DFT results

## noncrystalline SiO2 with a surface Si-CH3 concentration of 4.1 per nm², Mo(CO)6 adsorbed, A = 1.45 nm² per cell
transition-state theory on HSE06-D3(BJ)//r²SCAN+rVV10 results
remark: not checked against measurements; one patch of a glass that a learned potential made; the slab may have a lower form
Arrhenius activation energy of molecular desorption at 250 °C: 0.55 eV
decadic logarithm of the molecular desorption rate constant in s⁻¹ at 150 °C: 10.2
decadic logarithm of the molecular desorption rate constant in s⁻¹ at 250 °C: 11.5
decadic logarithm of the molecular desorption rate constant in s⁻¹ at 350 °C: 12.3
decadic logarithm of the molecular desorption rate constant in s⁻¹ at 450 °C: 12.9